First-principles data

The reaction O-[C4H12NSi]* + Ta(NMe2)5 → O-Ta(NMe2)4* + [C4H12NSi]NMe2 (Ta(NMe2)5 = pentakis(dimethylamido)tantalum) at a full inhibitor layer of bis(dimethylamino)dimethylsilane (bound by SiMe2(NMe2)2 + H* → SiC4H12N* + C2H7N; 2.1 per nm²), less one molecule per cell, on amorphous SiO2 with 4.1 OH per nm² (1.45 nm² cell, gas at 10 Pa) was studied in transition-state theory on r2SCAN+rVV10 (remark: not checked against measurements; from a constrained structure, not a true saddle; one patch of a glass that a learned potential made; the reference layer relaxed to a lower form; the slab has a lower form; with estimated vibrations), where its log10 of the attempt frequency for reaction from the adsorbed state in s⁻¹ at 250 °C equals 14.4 and its common logarithm of the forward reaction rate coefficient (per second, from the adsorbed state) at 250 °C equals -2.7.
Within transition-state theory on r2SCAN+rVV10, the reaction [C2H3O2]* + Ru(tmm)(CO)3 → [C2H3O2]Ru(tmm)(CO)2* + CO (Ru(tmm)(CO)3 = tricarbonyl(trimethylenemethane)ruthenium) at a full inhibitor layer of acetic acid (bound by AcOH + NH2* → C2H3O2* + NH3; 4.3 per nm²), less one molecule per cell, on a-Si<sub>3</sub>N<sub>4</sub> surface bearing 4.3 NH<sub>2</sub> groups and 4.3 NH groups per nm² (lateral cell area 1.16 nm², under 10 Pa of gas) (remark: not checked against measurements; an unconfirmed saddle; its edge-sharing tetrahedra may be unusually reactive; one patch of a glass that a learned potential made; the slab has a lower form; with estimated vibrations) is found to have a log10 of the attempt frequency for reaction from the adsorbed state in s⁻¹ at 250 °C of 13.5 and a common logarithm of the forward reaction rate coefficient (per second, from the adsorbed state) at 250 °C of -3.3.
The reaction [C2H3O2]* + Ru(tmm)(CO)3 → [C2H3O2]Ru(tmm)(CO)2* + CO (Ru(tmm)(CO)3 = tricarbonyl(trimethylenemethane)ruthenium) at a full inhibitor layer of acetic acid (bound by AcOH → C2H3O2* + ½ H2; 7.4 per nm²), less one molecule per cell, on W(110) (clean surface) (lateral cell area 1.48 nm², under 10 Pa of gas) was studied in transition-state theory on r2SCAN+rVV10 (remark: not checked against measurements; a lower path may exist; an unconfirmed saddle; with estimated vibrations), where its log10 of the attempt frequency for reaction from the adsorbed state in s⁻¹ at 250 °C equals 10.3 and its common logarithm of the forward reaction rate coefficient (per second, from the adsorbed state) at 250 °C equals -10.6.
Within transition-state theory on r2SCAN+rVV10, the reaction Hf(NEtMe)4 → Hf(NEtMe)3* + NEtMe* (Hf(NEtMe)4 = tetrakis(ethylmethylamido)hafnium) on Ru(0001) (clean surface) (lateral cell area 1.01 nm², under 10 Pa of gas) (remark: this method missed its lab check on sticking probabilities; crowded by its periodic images; with estimated vibrations) is found to have a log10 of the attempt frequency for reaction from the adsorbed state in s⁻¹ at 250 °C of 13.1 and a common logarithm of the forward reaction rate coefficient (per second, from the adsorbed state) at 250 °C of 6.2.
Within transition-state theory on r2SCAN+rVV10, the reaction [C5H4N]* + Ru(tmm)(CO)3 → [C5H4N]Ru(tmm)(CO)2* + CO (Ru(tmm)(CO)3 = tricarbonyl(trimethylenemethane)ruthenium) at a full inhibitor layer of pyridine (bound by pyridine → C5H4N* + ½ H2; 4.5 per nm²), less one molecule per cell, on TiN (100), bare (lateral cell area 1.78 nm², under 10 Pa of gas) (remark: not checked against measurements; from a constrained structure, not a true saddle; with estimated vibrations) is found to have a log10 of the attempt frequency for reaction from the adsorbed state in s⁻¹ at 250 °C of 11.3 and a common logarithm of the forward reaction rate coefficient (per second, from the adsorbed state) at 250 °C of -33.5.